hexagonal La7Ni5In6Ge3 (space group P-6, No. 174)
functional: r2SCAN meta-GGA
electrons per atom (filled shells, Ge 4p): 3.0
band centre from the Fermi level (filled shells, Ge 4p): -2.23 eV

rhombohedral Rb4PtO2 (space group R-3m, No. 166)
functional: r²SCAN+rVV10
electron mass (in the ab plane): 1.6 m_e
electron mass (along c): 1.1 m_e

MnF2 (space group Pbcn)
functional: r²SCAN+U
field gradient Vzz (Mn): -1.31 ×10²¹ V/m²
field gradient's asymmetry (Mn): 0.05
quadrupole coupling size (Mn): 10.4 MHz
highest NQR line (Mn): 3.13 MHz
field gradient Vzz (F): -5.44 ×10²¹ V/m²
field gradient's asymmetry (F): 0.54

C15H12ClN5O (space group P21)
functional: r²SCAN+rVV10 shifted to the HSE06 gap
refractive index at long wavelengths: 1.84
electronic permittivity: 3.39
refractive index at 589 nm: 1.91
birefringence at long wavelengths: 0.201
birefringence at 589 nm: 0.252
Abbe number: 15